Computed values

Calculations on Nb_Al× in NbMo₁₁Al₄ [I4̄2m] (32-atom cell, from the pure elements) with PET-OMAD-S (machine-learned potential) yield an energy of formation of 1.47 eV.
With DFT-PBEsol, we obtain for V_As× (site 3 of 3) in In₃GaP₂As₂ [P4̄m2] (32-atom cell, from the pure elements) an energy of formation of 2.18 eV.
Calculations on V_C× (site 2 of 6) in TiSi₂C₃ [Cm] (48-atom cell, from the pure elements) with PET-OMat-S (machine-learned potential) yield an energy of formation of 1.65 eV.
Calculations on a neutral N interstitial in Ni4CuIn [F-43m] (24-atom cell, from the pure elements) with DFT-PBEsol (remark: not the ground state; doubtful) yield an energy of formation of 0.94 eV.